DFT results

At the rigid-ion Morse (force field) level, O3SnZn (R32) shows a bulk modulus K of 160 GPa.

According to DFT-r2SCAN, BeCd4Se5 (I-4) has a bulk modulus K of 57 GPa.

According to PET-OMAD-S (machine-learned potential), SeTeZn2 (I-42m) has a bulk modulus K of 54 GPa.

At the PET-OMat-S (machine-learned potential) level, Ca2Co5Ge4 (C2/m) shows a bulk modulus K of 85 GPa.

According to PET-MAD-S 1.6 (machine-learned potential), BaCa7Pb16 (Pm) has a bulk modulus K of 34 GPa.

According to PET-OMat-S (machine-learned potential), Ta4Nb4Ru (I4/mmm) has a bulk modulus K of 194 GPa.

At the DFT-PBEsol level, AuTaW (P4/nmm) shows a bulk modulus K of 251 GPa.

At the EAM (force field) level, TaAl6 (I4/mmm) (remark: doubtful: it relaxed to a cell whose proportions differ from the given one's by over 8%) shows a bulk modulus K of 59 GPa.

At the DFT-PBEsol level, HfNiRhSn (F-43m) shows a bulk modulus K of 184 GPa.

At the DFT-PBEsol level, Hg2Zn2STe3 (Cm) shows a bulk modulus K of 49 GPa.

At the PET-MAD-S 1.6 (machine-learned potential) level, NaS2Tl (C2/m) shows a bulk modulus K of 49 GPa.

At the DFT-PBEsol level, CsAcSSe (R3m) shows a bulk modulus K of 32 GPa.